Formula; Space group; System; Method; Remark; Electron affinity (EA) [eV]
Zn2Cd3MgS6 (10-10); P31m, #157; slab thickness = 12.0 Å; r2SCAN meta-GGA; -; 3.86
Ge4SSe3; -; sheet; PBEsol+SOC; -; 3.45
CuBaSb (11-20); P6_3/mmc, #194; slab thickness = 6.8 Å; N12-SX; -; 2.54
FeMgRb2H6 (11-20); P-3m1, #164; slab thickness = 6.0 Å; LAK; -; 1.31
orthorhombic InGdO3 (1 0 0); -; slab thickness = 8.8 Å; HSE06 hybrid DFT; -; 3.43
KHgTlTe; F-43m; (110) surface, 8.5 Å film; r2SCAN meta-GGA; doubtful: the cells may differ in a second way, such as a distortion that only some of them made, so their differences needn't come from the stated change; 2.85
CoCsF3 (11-20); P6_3/mmc, #194; slab thickness = 6.2 Å; r²SCAN+SOC; -; 3.29
InGa4PAs4; R3m; (11-20) surface, 8.1 Å film; r²SCAN+D3(BJ)-ATM; -; 3.90